First-principles data

zinc-blende InAs [F-43m], Ru on In's site; DD-RSH-CAM; nearest-neighbor Ru-As distance (charge state 0): 2.40 Å; off-center displacement of Ru (charge state 0): 0.03 Å